r2SCANh predicts that BaCd$_{15}$Be$_{8}$O$_{24}$ [No. 1] has a net moment of 0.00 μB per atom.
r²SCAN predicts that α-MoB has a net moment of 0.00 μB per atom.
r²SCAN gives ScCoSi$_{3}$ [No. 65] a net moment of 0.00 μB per atom.
r2SCAN+rVV10 gives Li$_{4}$Zr$_{3}$O$_{8}$ [No. 13] a net moment of 0.00 μB per atom.
r²SCAN gives Mn$_{3}$Os$_{2}$Si$_{3}$ [No. 193] a net moment of 0.00 μB per atom.
r²SCAN gives LaRh$_{2}$Al$_{3}$ [No. 63] a net moment of 0.00 μB per atom.
r2SCAN+rVV10 predicts that YTi2Ga4 [I4/mmm] has a net moment of 0.00 μB per atom.
r²SCAN predicts that PbCu$_{7}$Sb$_{8}$F$_{48}$ [No. 225] has a net moment of 0.00 μB per atom.